Within DFT (r2SCAN), silver replacing nickel in PtNi2Cu5 in Pbam (1 of 8 replaced) is found to have an a-axis lattice constant of 5.124 angstrom, a unit cell dimension b of 10.24 angstrom, a length of lattice vector c of 3.635 angstrom, an average nearest-neighbor distance at the 12-coordinate dopant site of 2.629 angstrom and a volumetric strain based on volume per atom of 1.896 %.
Within DFT (r2SCAN), rhenium replacing magnesium in β-magnesium silicide (1 of 32 replaced) is found to have an a-axis lattice constant of 6.305 angstrom, an average nearest-neighbor distance at the 4-coordinate dopant site of 2.525 angstrom and a volumetric strain based on volume per atom of -1.575 %.
Boron replacing zinc (site 3 of 3) in Ag2CdZn3Ga2S8 in P1 (1 of 6 replaced) was studied in DFT (PBEsol), where its a-axis lattice constant equals 6.336 angstrom, its unit cell dimension b equals 6.590 angstrom, its length of lattice vector c equals 7.782 angstrom, its average nearest-neighbor distance at the 4-coordinate dopant site equals 1.960 angstrom and its volumetric strain based on volume per atom equals -2.002 %.
TiNbMo2Al12 in I4/mmm was studied in DFT (r2SCAN), where its a-axis lattice constant equals 5.378 angstrom and its length of lattice vector c equals 16.84 angstrom.
HfNb3V2N6 in P3m1 was studied in DFT (r2SCAN), where its a-axis lattice constant equals 2.937 angstrom and its length of lattice vector c equals 16.27 angstrom.
Within DFT (r2SCAN), AuAg14Zn in Amm2 is found to have an a-axis lattice constant of 9.499 angstrom, a unit cell dimension b of 5.747 angstrom and a length of lattice vector c of 10.03 angstrom.
Gallium replacing chromium in C15 NbCr2 in Fd-3m (1 of 16 replaced) was studied in DFT (r2SCAN), where its a-axis lattice constant equals 6.914 angstrom, its average nearest-neighbor distance at the 6-coordinate dopant site equals 2.523 angstrom and its volumetric strain based on volume per atom equals 0.644 %.
Within DFT (r2SCAN), phosphorus replacing sulfur (site 1 of 2) in Sc4SiS3 in I4/mmm (1 of 12 replaced) is found to have an a-axis lattice constant of 5.285 angstrom, a length of lattice vector c of 10.59 angstrom, an average nearest-neighbor distance at the 6-coordinate dopant site of 2.623 angstrom and a volumetric strain based on volume per atom of 0.385 %.
Au substituting for Cu (next to 6 Cu and 6 Ir) in Ir3PtCu4 in C2/m (1 in 16) was studied in DFT (r2SCAN), where its a-axis lattice constant equals 7.445 angstrom, its unit cell dimension b equals 7.521 angstrom, its length of lattice vector c equals 5.317 angstrom, its average nearest-neighbor distance at the 12-coordinate dopant site equals 2.725 angstrom and its volumetric strain based on volume per atom equals 1.169 %.
Within DFT (r2SCAN), Ti4Fe3Ni in Pmmm is found to have an a-axis lattice constant of 2.949 angstrom, a unit cell dimension b of 4.178 angstrom and a length of lattice vector c of 8.332 angstrom.
Co substituting for Pt in PdPtGe in I-4m2 (25% Co) was studied in DFT (r2SCAN), where its a-axis lattice constant equals 4.025 angstrom, its length of lattice vector c equals 5.913 angstrom, its average nearest-neighbor distance at the 10-coordinate dopant site equals 2.698 angstrom and its volumetric strain based on volume per atom equals -3.184 %.
Cr substituting for Fe (site 3 of 4) in Mn3Fe4 in R3m (6.25% Cr) was studied in DFT (r2SCAN) (remark: not the ground state; doubtful), where its a-axis lattice constant equals 2.659 angstrom, its length of lattice vector c equals 45.66 angstrom, its average nearest-neighbor distance at the 12-coordinate dopant site equals 2.675 angstrom and its volumetric strain based on volume per atom equals 4.068 %.